HSE06 hybrid DFT predicts that a calcium-on-barium substitution (CaBa) in rhombohedral BaTiO3 (remark: the carriers may be the host's own; a charge may not be stable; a further charge may be stable) has a most positive stable charge state of 2 e.

r²SCAN+rVV10 with HSE06 band edges gives an interstitial nickel atom (Ni_i) in monoclinic Bi1 Sb1 Te3 in #10 (an ordered alloy) (remark: a lower state may be missing; a further charge may be stable; a charge may not be stable; this method missed its lab check) a most positive stable charge state of 2 e and a lowest stable charge state of 0.00 e.

HSE06 hybrid DFT gives a tungsten-on-aluminum substitution (WAl) in cubic Al1 Ga3 P4 in #215 (an ordered alloy) a most positive stable charge state of 1 e and a lowest stable charge state of -1 e.

DD-RSH-CAM gives a gold-on-magnesium substitution (AuMg) in tetragonal Mg1 Se2 Zn1 in #115 (an ordered alloy) (remark: a lower state may be missing; a further charge may be stable; this method missed its lab check) a most positive stable charge state of 1 e and a lowest stable charge state of -1 e.